Pt₂RhGe₄ in R-3m by r²SCAN => colour CIELAB (L*) 75, colour CIELAB (a*) 3, colour CIELAB (b*) -3, colour CIELAB (C*) 4
Ga₄Cu₃MgCa₂ in P-4m2 by r²SCAN => colour CIELAB (L*) 89, colour CIELAB (a*) -6, colour CIELAB (b*) 22, colour CIELAB (C*) 23
CuHf in P4/nmm by r²SCAN => colour CIELAB (L*) 78, colour CIELAB (a*) 0.00, colour CIELAB (b*) -5, colour CIELAB (C*) 5
ZnMg₂Si in Amm2 by r²SCAN => colour CIELAB (L*) 78, colour CIELAB (a*) -1, colour CIELAB (b*) -2, colour CIELAB (C*) 3